compound; symmetry; case; method; remark; result; measured
SrCdF4; R-3m; -; PET-MAD-S 1.6 (machine-learned potential); -; "elastic constant C44 38.81 GPa; Poisson's ratio (Hill average) 0.348; longitudinal speed of sound in a polycrystal 5.005 km/s; transverse speed of sound in a polycrystal 2.419 km/s; elastic Debye temperature 332.0 K"; -
SnPtS4; P2/m; -; MACE-MPA-0+D3(BJ) (machine-learned potential); -; "shear modulus (Hill average) 28.48 GPa; Young's modulus (Hill average) 72.11 GPa; Poisson's ratio (Hill average) 0.266"; -
(100)-oriented ordered Sc0.6In0.4N surface; C2/m; 18.6 Å film; GGA-PBEsol; -; ionization potential 3.8 eV; -
MnFeNi6; P4/mmm; -; PET-OMat-S (machine-learned potential); -; volume 11 Å³/atom; -
Sc3AlInN5; Cm; -; r²SCAN; doubtful: it includes the strain energy of another functional's geometry; formation energy -1.5 eV/atom; -
GeCrTe3; -; nanosheet; HSE; -; "calculated widest gap near the Fermi level 1.186 eV; calculated gap between filled and empty levels 1.186 eV; largest spin moment on one atom 3.446 μB"; -
ordered GaP0.25Sb0.75; Amm2; -; PET-OMAD-S (machine-learned potential); -; "shear modulus (Hill average) 28.88 GPa; Young's modulus (Hill average) 73.53 GPa; Poisson's ratio (Hill average) 0.273; Vickers hardness (empirical estimate) 4.361 GPa; longitudinal speed of sound in a polycrystal 4.160 km/s; transverse speed of sound in a polycrystal 2.325 km/s"; -
(100)-oriented chalcostibite CuSbS2 surface; Pnma; 12.0 Å film; HSE; -; calculated smallest direct gap 1.173 eV; bulk CuSbS2 (Pnma): smallest direct gap 1.6 eV (300 K, optical absorption)
ordered Al0.75In0.25N; Pm-3m; neutral nitrogen vacancy (next to 6 Al), 32-atom cell; LDA; doubtful; "net spin moment of the cell 0.000 μB; largest spin moment on one atom 0.000 μB"; -
ScAl2B5N8; Cm; -; GGA-PBEsol; doubtful: the cell and its end members may not have kept one structure; energy of mixing from Al3B5N8 and Sc3B5N8 in the Cm structure 115.2 meV/atom; -
PtSTe; -; nanosheet; r²SCAN; -; calculated band gap 1.1 eV; -
pyrite-type PtSb2; -; gallium replacing platinum, 1 in 8; GGA-PBEsol; -; density of states within about 0.4 eV of the Fermi level 0.302 states/eV per atom; -